Computed values

Within r²SCAN, BiNiSe [Pmn2₁, orthorhombic] is found to have a V_zz(Bi) of 68.7 ×10²¹ V/m², an electric field gradient asymmetry η at the bismuth nucleus of 0.10, a magnitude of C_Q(Bi) of 701 MHz, a Bi NQR frequency ν_NQR (highest line) of 117 MHz, a V_zz(Ni) of 2.07 ×10²¹ V/m² and an electric field gradient asymmetry η at the nickel nucleus of 0.43.
Within r²SCAN+rVV10, PSe₂Zr₂ [R3̄m, rhombohedral] is found to have a V_zz(Zr) of -1.61 ×10²¹ V/m², an electric field gradient asymmetry η at the zirconium nucleus of 0.00, a magnitude of C_Q(Zr) of 6.87 MHz, a Zr NQR frequency ν_NQR (highest line) of 2.06 MHz, a V_zz(P) of -1.06 ×10²¹ V/m² and an electric field gradient asymmetry η at the phosphorus nucleus of 0.00.